Computed values

At the DFT (r2SCAN) level, AlAu5 in C2/m shows an elastic constant C44 of 51.0 GPa, an elastic constant C55 of 13.8 GPa, an elastic constant C66 of 30.9 GPa, an elastic constant C15 of 0.4 GPa, an elastic constant C25 of 11.9 GPa and an elastic constant C35 of 20.0 GPa.
According to DFT (r2SCAN), Rh2LaSbAs in P4/nmm has an As 4p orbital occupancy per atom of 3.4 and an As 4p-band center vs. EF (occupied states) of -4.04 eV.
According to DFT (r2SCAN), RuY in P63/mmc has a CIELAB lightness L* of 78, a CIELAB a* of 1, a b* value of -4 and a CIE 1976 a,b chroma of 4.
According to r2SCAN+rVV10, KRb2SbBr6 in P21/c has an atomic volume of 37 Å^3/atom.